Calculations on V_O–N complex near the a-HfO<sub>2</sub>/a-In<sub>2</sub>O<sub>3</sub> interface (2.4 Å from interface 1 on the amorphous In<sub>2</sub>O<sub>3</sub> side) with DFT-HSE06 (remark: one site in one model; one charge is only metastable; the glass itself may hold the carrier; includes a wider rearrangement of the stack; this method missed its lab check) yield a (+4/+3) charge transition level above the VBM of amorphous In<sub>2</sub>O<sub>3</sub> of 2.29 eV, a (+2/+1) charge transition level above the VBM of amorphous In<sub>2</sub>O<sub>3</sub> of 2.12 eV, a (+2/-1) charge transition level above the VBM of amorphous In<sub>2</sub>O<sub>3</sub> of 2.10 eV and a (+1/0) charge transition level above the VBM of amorphous In<sub>2</sub>O<sub>3</sub> of 2.29 eV.